Calculated properties

At the r2SCAN ΔSCF on r2SCAN+rVV10 geometries level, a surface Ni atom (bonded to 6 Si, and to Ti of the adsorbate; 1.3 Å below the adsorbate-free surface's top heavy atom; one of 2 alike) beside reacted TiI4 (split into I2Ti (on Ni and Si), I (on Si) and I (on Ni)) on bare NiSi(010), in the setting Pnma, whose b is the shortest axis (coverage 0.89 per nm²) (remark: its lab check passed, but had no case like this; the thin slab distorts; the surface is metastable, as it has a lower form; its calibration, in a metal, may not carry over; other products may be lower) shows a Ni 2p3/2 core-level binding energy (CLBE, Fermi-level reference, aligned to one measured peak) of 853.21 eV. At the DD-r2SCAN + one-dimensional multiphonon theory with HSE06 coupling level, the Mg(Al)–H(i) pair in sapphire (alumina) (total spin moment of 0 μB in the 0 charge state and 1 μB in the -1 charge state, with a metastable structure in the 0 charge state) (remark: one charge is never the lowest (negative U); one vibration describes it poorly; from an extrapolated curve; such values missed their lab check badly, and real capture can be far faster) shows a direct MPE electron capture cross section at room temperature (initial charge 0) of 1.2e-17 cm².